Calculated properties

We ran PET-OMat-S (machine-learned potential) on Li2PbHfSe4 in Pmm2 and found that its V/N is 24.4 Å³ per atom.
Experiment gives SiC (F-43m) a density of 3.2 g/cm³ (cubic, 298 K) and a = 4.36 Å (β, cubic, 300 K). When 3C-SiC is calculated with DFT (PBE), the ρ is 3.170 g/cm^3, the mean nearest-neighbour (NN) spacing is 1.896 Å, the unit cell dimension a is 4.380 Å and the minimum pair distance r_min around Si sites is 1.896 Å.